Within r2SCAN on r2SCAN+rVV10 geometries, a Hf atom (in C8H21HfO4; bonded to 4 O, and to 2 O of the surface) of reacted Hf(OEt)4 (turned into C8H21HfO4 (with H from the slab, on O)) on hydroxylated α-cristobalite SiO2(101) (single silanols, 4.9 OH/nm²) (surface concentration Γ = 0.61 nm⁻²) (remark: other products may be lower) is found to have a Hf Bader charge (ground state) of 2.64 e, a Bader charge of Hf with the core hole (hole charge included) of 2.80 e and an extra electrons in the adsorbate's Bader volumes with the core hole relative to the ground state (overestimate of charge transfer) of 0.21. Within transition-state theory on optB88-vdW//r2SCAN+rVV10, the reaction AlMe3 → AlMe2* + Me* (AlMe3 = trimethylaluminium) at a full inhibitor layer of acetic acid (bound by AcOH → C2H3O2* + ½ H2; 7.6 per nm²) on bare Ru(0001) (1.57 nm² cell, gas at 10 Pa) (remark: not checked against measurements; from a constrained structure, not a true saddle; the inhibitors move aside, over an unknown barrier; with estimated vibrations) is found to have a log10 k_fwd (k_fwd in s⁻¹, adsorbed reactant) at 250 °C of -21.1. An O atom (bonded to 1 In and 2 Ga at 1.81 to 2.15 Å) in amorphous InGaZnO4 with a low mass density of 5.24 g cm⁻³ (quenched sample no. 8, free of defects) was studied in r²SCAN (remark: such values missed their lab check; a learned potential made the glass), where its ¹⁷O quadrupole coupling constant (C_Q) equals 4.21 MHz and its quadrupolar asymmetry equals 0.49. Within RPBE at r2SCAN's lattice, B on a lattice site adjacent to an interstitial Na atom (B_Si–Na_i) in silicon (Si) (defect charge 0, point group C3v) is found to have a shortest defect bond length d_B-Si from a single-k-point calculation in the 64-site supercell of 2.065 angstrom and a d(Na–B) at the defect (64-atom host supercell, 1 k-point) of 2.360 angstrom. Within r2SCAN+rVV10, tetragonal P42/nmc HfO2 with Be substituting 6.25% of the cation sites and charge-compensating vacancies on 3.12% of the O sites (fully relaxed, single Hf30Be2O62 SQS) (remark: not checked against measurements; the tetragonal cell is distorted, and is tetragonal only on average) is found to have a shortest lattice parameter of the pseudocubic cell of 5.052 angstrom, a pseudocubic lattice parameter bpc, with apc ≤ bpc ≤ cpc of 5.057 angstrom and a pseudocubic long-axis length of 5.140 angstrom. Within r2SCAN+rVV10//rev-vdW-DF2, the elementary step N2H4* + Br* → NH2NH* + HBr* on Mo(110) (remark: not checked against measurements) is found to have a reaction energy with each species adsorbed separately of 1.44 eV. Within r2SCAN+rVV10, NF2 adsorbed on the clean Cu(111) surface (molecular adsorption, coverage 1.14 nm⁻²) is found to have a Bader charge on the adsorbate (net, positive for electron loss) of -0.68 e, a work function shift upon adsorption of 0.31 eV and an absolute value of the Hirshfeld magnetic moment on the adsorbate of 0.00 Bohr magnetons. Within ωB97X-D3(BJ), the entrance-channel complex of the gas-phase RhCl(PF3)2 + SiH4 → Rh(SiH3)(PF3)2 + HCl silylation (2S+1 = 1) is found to have a relative entropy at 298 K and 1 bar (vs. separated reactants) of -138.5 J/(mol K), a Rh–H bond length (additional bond between the reactants) of 1.63 angstrom, a Mayer bond order of the extra rhodium–hydrogen bond connecting the two reactant fragments of 0.57 and a q_Hirshfeld (first reactant fragment) of 0.03 e. Si incorporated on the Hf sublattice adjacent to an interstitial H atom (Si_Hf–H_i) in monoclinic hafnium dioxide (most stable geometry for each charge state) was studied in r²SCAN (remark: not checked against measurements), where its V_rel (q = -1, EF = VBM) equals 10.1 Å^3, its relaxation volume of the defect with charge -1, electron chemical potential at the CBM equals 9.3 Å^3, its change in formation energy per unit tensile biaxial strain in the (001) plane for charge state -1 with the Fermi level at the valence band maximum equals -98 meV/% and its formation energy strain slope, uniaxial tension ∥ [100], q = -1, EF − E_VBM = 0 equals -112 meV/%. Within HSE06 ΔSCF on r2SCAN+rVV10 geometries, a Ga atom (bonded to 3 C, and to N of the surface) of intact adsorbed GaMe3 on β-Si3N4(0001) (6.0 NH2/nm², 6.0 NH/nm²) (surface concentration Γ = 0.67 nm⁻²) (remark: not checked against measurements) is found to have a XPS shift ΔEB of Ga 2p3/2 relative to Ga with 3 C neighbours in trimethylgallium vapour of -3.13 eV. Within ωB97M-V/SMD//B3LYP-D4 with no outer waters, Zn(SO4)2(H2O)4²⁻ (aq) (octahedral, singlet, ligand bound by 2 sulfuryl O; ligand, in any protonation state: sulfate) is found to have a HOMO energy level (E_HOMO) of -9.779 eV, a LUMO energy level (E_LUMO, potentially a diffuse state) of 0.729 eV, a solvation free energy (continuum model) of -796.3 kJ/mol and a μ (center-of-mass origin) of 0.03 D.